First-principles data

At the DFT-r2SCAN level, ordered CdS0.25Se0.5Te0.25 in I-4 shows a directional harmonic mean hole mass ⟨1/mh*⟩⁻¹ of 0.249 m_e, a G_VRH of 15.24 GPa, an E_Hill of 41.52 GPa, a C11 of 62.21 GPa, a C12 of 44.51 GPa and a C13 of 44.42 GPa.